First-principles data

Ru4TaZr3 (No. 166) by r2SCAN meta-GGA -> Zr–Ru nearest-neighbor distance 2.73 Å, Ta–Ru nearest-neighbor distance 2.75 Å
HfO6RhSr2 (No. 225) by r2SCAN meta-GGA -> Rh–O nearest-neighbor distance 1.97 Å, Hf–O nearest-neighbor distance 2.04 Å, Sr–O nearest-neighbor distance 2.84 Å
CrFr3H6 (No. 225) by r2SCAN meta-GGA -> Cr–H nearest-neighbor distance 1.75 Å, Fr–H nearest-neighbor distance 2.95 Å
BPt6Sn2 (No. 12) by r2SCAN meta-GGA -> Pt–B nearest-neighbor distance 2.08 Å, Pt–Sn nearest-neighbor distance 2.75 Å